First-principles data

[r2SCAN+rVV10] cubic PtAl(110)/hexagonal Ru(10-11) interface: work of separation W_sep = 3.99 J/m2, minimum atom–atom distance between film and substrate = 2.40 Å, work function difference (PtAl minus Ru) = -0.342 eV
[r2SCAN+rVV10] tetragonal AlInAs2(001) [zincblende (100)]/tetragonal Sr2TiO4(001) interface: work of separation W_sep = 0.762 J/m2, minimum atom–atom distance between film and substrate = 2.15 Å, interface dipole = 2.60 eV